DFT results

Compound	Symmetry	System	Method	Remark	Result
tetragonal V$_4$MoMn$_5$	P4/mmm	-	r2SCAN meta-GGA	-	density of states N(E) averaged over approximately E$_F$ ± 0.2 eV 0.439 states/eV per atom
Cu3Ge	I4/mmm	-	r2SCAN meta-GGA	-	volume per atom 12.4 Å3/atom
cubic V$_3$Cr$_5$	Im$\bar{3}$m	neutral antisite vanadium on the Cr sublattice (next to 2 Cr and 6 V), cell size N$_{atoms}$ = 32	DFT (PBEsol)	-	density of states N(E) averaged over approximately E$_F$ ± 0.4 eV 0.803 states/eV per atom
tetragonal La$_4$Al$_3$FeC$_4$N$_4$	I$\bar{4}$2m	-	HSE06 hybrid DFT	-	magnetic moment 0.13 μ_B/atom
tetragonal RhPt$_5$Pd$_4$	P4/mmm	(110) facet, t$_{film}$ = 7.8 Å	HSE06 hybrid DFT	-	work function Φ 5.33 eV
TbCoO3	Pnma	-	r2SCAN meta-GGA	-	magnetic moment 1.27 μ_B/atom
L21 ZrNi$_2$Ga	-	(110) facet, t$_{film}$ = 4.3 Å	PBEsol+DMFT	-	largest local d moment surviving at long times in the paramagnet 0.055 μ_B; highest instantaneous on-site magnetic moment of the d electrons 1.019 μ_B; m*/m$_{band}$ 1.105
MgMoN2	P63/mmc	Lu substituting for Mg, 1 in 8	r2SCAN meta-GGA	-	theoretical largest energy gap near the Fermi level 0.661 eV; theoretical gap between the highest occupied and lowest unoccupied levels 0.000 eV
F6 Ra1 Sn1(11-20) surface	R-3, no. 148	11.3 Å thick layer	HSE06 hybrid DFT	-	CBM depth below vacuum 3.36 eV
Au4 La1 Mg1 Zn2	R-3m, no. 166	v<sub>La</sub><sup>×</sup>, 32-atom cell, μ<sub>i</sub> = μ<sub>i</sub>(pure element)	PET-OMAD-S (machine-learned potential)	-	energy of formation 3.66 eV
CsTe2O6	Fd-3m	-	TM	-	density of states N(E) averaged over approximately E$_F$ ± 0.4 eV 0.060 states/eV per atom
YB	Cmcm	neutral H interstitial, 36-atom cell, B-rich	PET-MAD-S 1.6 (machine-learned potential)	-	energy of formation -0.99 eV
monoclinic ZnCd$_5$S$_5$Se	P2	-	DFT (PBEsol)	-	incompressibility 62 GPa
Fe5Pt4Pd	P2/m	(110) surface, 6.9 Å film	DFT (PBEsol)	-	density of states N(E) averaged over approximately E$_F$ ± 0.2 eV 0.944 states/eV per atom; electron spin polarization in an energy window around E$_F$ -57.99 %; maximum local spin moment 3.129 μ_B
tetragonal FeCuO	P4/nmm	2D sheet, 2 layers thick	optB86b-vdW	not the ground state	density of states N(E) averaged over approximately E$_F$ ± 0.2 eV 0.750 states/eV per atom; electron spin polarization in an energy window around E$_F$ -51.32 %; maximum local spin moment 3.052 μ_B
BeZnTe2	Pmc21	-	HSE06 hybrid DFT	-	unit-cell parameter a 4.136 Å; lattice parameter b 7.213 Å; cell length c 6.840 Å; theoretical density 5.364 g/cm³; nearest-neighbor distance averaged over all atoms 2.496 Å; smallest interatomic separation 2.438 Å
monoclinic W$_2$Co$_3$CuNi$_2$	C2	-	r2SCAN meta-GGA	-	heat of formation 0.16 eV/atom
tetragonal NaAg$_2$AsO$_4$	I$\bar{4}$2m	(100) facet, t$_{film}$ = 4.9 Å	r²SCAN+D3(BJ)-ATM	-	theoretical minimum direct energy gap 1.356 eV
cubic Rb$_2$AgNiF$_6$	Fm$\bar{3}$m	(110) facet, t$_{film}$ = 11.9 Å	r2SCAN meta-GGA	-	density of states N(E) averaged over approximately E$_F$ ± 0.2 eV 0.131 states/eV per atom; electron spin polarization in an energy window around E$_F$ 100 %; maximum local spin moment 1.274 μ_B
monoclinic Y$_3$Ge$_2$Si$_2$	C2/m	(001) facet, t$_{film}$ = 6.7 Å	HSEsol	-	work function Φ 2.77 eV
tetragonal CaZn$_4$Si$_3$	P4/mmm	-	HSE06 hybrid DFT	-	density of states N(E) averaged over approximately E$_F$ ± 0.4 eV 0.146 states/eV per atom
monoclinic Sr$_3$IrC$_3$P$_2$N	Pm	-	r2SCAN meta-GGA	-	average distance from Ir to its 3 nearest neighbors 1.875 Å
Zr4Mo3WSi4	C2/m	-	r2SCAN meta-GGA	-	heat of formation -0.66 eV/atom
half-Heusler TiPtGe	F-43m	-	r²SCAN+rVV10	-	theoretical largest energy gap near the Fermi level 1.103 eV; theoretical gap between the highest occupied and lowest unoccupied levels 1.103 eV
tetragonal RbMnSe$_2$	I$\bar{4}$m2	(100) facet, t$_{film}$ = 7.9 Å	r2SCAN meta-GGA	-	density of states N(E) averaged over approximately E$_F$ ± 0.2 eV 0.480 states/eV per atom; electron spin polarization in an energy window around E$_F$ 98.61 %; maximum local spin moment 4.092 μ_B
tetragonal BaPtSi$_3$	I4mm	(100) facet, t$_{film}$ = 8.8 Å	GAM	-	work function Φ 3.45 eV
LaIrNi2	R3m	(11-20) surface, 8.4 Å film	DFT-LDA	doubtful: it includes the strain energy of another functional's geometry	E$_{surf}$ 1.90 J/m2
cubic Laves phase PuIr$_2$	-	Hf-on-Pu substitution ($\mathrm{Hf_{Pu}}$), substituted fraction x = 1/8	DFT (PBEsol)	-	substitution energy 0.30 eV
monoclinic K$_2$HOBr	P2$_1$/m	(010) facet, t$_{film}$ = 6.3 Å	r2SCAN meta-GGA	-	CBM depth below vacuum 1.06 eV
tetragonal Cu$_2$InGaSe$_4$	I$\bar{4}$	-	PET-MAD-S 1.6 (machine-learned potential)	-	volume per atom 25.0 Å3/atom
L12 Pt$_3$Ag	-	(311) facet, t$_{film}$ = 3.6 Å	DFT (PBEsol)	-	work function Φ 5.20 eV
trigonal MgBeZnTe$_3$	P3m1	(11$\bar{2}$0) facet, t$_{film}$ = 10.6 Å	r²SCAN+D3(BJ)	doubtful: it includes the strain energy of another functional's geometry	E$_{surf}$ 0.41 J/m2